First-principles data

formula; symmetry; case; method; remark; result
hexagonal La2O3; P-3m1; complex formed by hafnium replacing lanthanum and strontium replacing lanthanum, charge +1, spin 1/2, about C1 symmetry, nucleus: La with 7 O at 2.34 to 2.80 Å, 2.8 Å from the atom with the most spin; r²SCAN on HSE06 geometries; "a lower, rearranged state exists; the isotropic part lacks core polarization"; "isotropic ¹³⁹La hyperfine coupling a -21.6 MHz; axial ¹³⁹La hyperfine coupling b (A∥ = a + 2b) -1.30 MHz"
w-AlN; -; antimony replacing nitrogen, total magnetic moment 0 μB for q = +6 and 1 μB for q = +5; DD-r²SCAN; "one charge is never the lowest (negative U); an unsure charge correction"; "transition level above valence band (+6/+5) 1.29 eV; transition level below conduction band (+6/+5) 5.35 eV"